TASK gives GaKSe2 (No. 15) an electron effective mass of 1.03 m0.

GGA-PBEsol gives Ga3Li3PdPt2Zr3 (No. 44) (remark: doubtful) an electron effective mass of 1.67 m0.

DFT-LDA gives GaY2ScN4 (Cm) an electron effective mass of 0.28 m0.

r²SCAN predicts that ordered Ag2ZnSiSe3.5S0.5 (No. 1) has an electron effective mass of 0.15 m0.

GGA-PBEsol predicts that ordered Mg0.5Zn0.5S0.875Se0.125 (No. 156) has an electron effective mass of 0.19 m0.

HISS gives Ge4PbSeTe4 (No. 139) an electron effective mass of 0.08 m0.

HSE12s gives As4In4SZn (No. 160) an electron effective mass of 0.05 m0.

PBEsol+D3 gives ordered Rb1.5K0.5S (No. 115) an electron effective mass of 0.33 m0.